First-principles data

Crystal, Symmetry, Functional, Result
C₁₂H₈Br₂N₂O₂Os, Pc, r2SCAN+rVV10, nearest-neighbour H–C distance 1.08 Å; nearest-neighbour C–O distance 1.15 Å; nearest-neighbour N–C distance 1.34 Å; nearest-neighbour Os–C distance 1.86 Å; nearest-neighbour Os–Br distance 2.54 Å
BaCu₂O₄Sr, P4/mmm, r2SCAN+U, average volume per atom 14 A^3/atom
Al₃SiSr, I4mm, r²SCAN, Sr 4d projected DOS at the Fermi level (states/eV per Sr atom) 0.35; Al 3p projected DOS at the Fermi level (states/eV per Al atom) 0.20; Si 3p projected DOS at the Fermi level (states/eV per Si atom) 0.20
Ca₄Zn₃, R3̄m, r²SCAN, formation energy from the elements -0.2 eV atom⁻¹
Cd₂MnO₈P₂, P1̄, r2SCAN+U shifted to the HSE06 gap, n(589 nm) at 38° from c 1.72; RI at 589 nm (vibration direction 18° from b) 1.74; n(589 nm) at 55° from c 1.76
H₅RuU, Immm, r²SCAN, net magnetic moment μ 0.0 μB/atom
Au₂CuGeTe₄, I4̄, r2SCAN+rVV10, "absorption cross section per particle volume (C_abs/V) for a small sphere immersed in water, 400 to 700 nm 13 μm²/μm³; absorption cross section per particle volume (C_abs/V) for a small sphere immersed in water, 700 to 1350 nm 11 μm²/μm³"
PdSnSe3, C2/m, r2SCAN+rVV10 shifted to the HSE06 gap, n_∞ 3.04; high-frequency dielectric constant 9.23; refractive index at a wavelength of 589 nm 3.80; birefringence Δn at long wavelengths 0.454; refractive-index anisotropy at 589 nm 0.829; photon energy at which the direct absorption coefficient reaches 1 μm⁻¹ 1.84 eV